First-principles data

| compound | space group | theory | remark | DOS near EF (about ±0.4 eV) [states/eV per atom] |
|---|---|---|---|---|
| Ba2CoMoO6 | Fm-3m | r2SCAN meta-GGA | doubtful: the cell's symmetry or starting geometry may have kept it from a lower structure | 0.323 |
| Hf5ZrCo2 | Cm | DFT-LDA | - | 1.192 |